Computed values

Q: What does DFT (r2SCAN) give for Al$_2$CrGa$_2$Ti$_4$W in Pm, monoclinic (4:4 superlattice)?
A: The average DOS within approximately ±0.4 eV of the Fermi level is 0.604 states/eV per atom and the spin polarization ratio near the Fermi energy is -16.82 %.